Calculated properties

According to a mean-field microkinetic model on rev-vdW-DF2 (worse than guessing on published processes), thermal ALD of CuAl2 on Al/Cu-terminated θ-CuAl2(101) from Cu(P(CH3)3)Cp, then Al(CH3)3 (doses: 10 Pa for 2 s then 100 Pa for 10 s, with 5 s purges) (remark: this model missed its lab check; the precursor already loosens a ligand as it lands; the model has no sink for the precursor's carbon, so any that stays limits growth; saturation is unsure, as dense layers rebuild the surface; unlimited, CVD-like growth from an endless supply of gas, with solid C favoured; the amount may depend on the film's assumed reach; the co-reactant alone keeps depositing its own metal) has a net per-cycle Al growth at 300 °C of 83 atoms/nm² and a net per-cycle Cu growth at 300 °C of 36 atoms/nm².